Within r2SCANh, CaUZr$_{22}$O$_{24}$N$_{16}$ in Pm, No. 6 is found to have a calculated energy gap including spin-orbit interaction of 2.87 eV and an energy relative to competing phases of 35 meV/atom.